Zr3NiCu2Al3 (P-62m) | DFT-r2SCAN | density of states within about 0.2 eV of the Fermi level: 0.466 states/eV per atom
CaInLiSc (F-43m) | MS2 | density of states within about 0.2 eV of the Fermi level: 0.669 states/eV per atom | mean Fermi velocity: 3.358 10⁵ m/s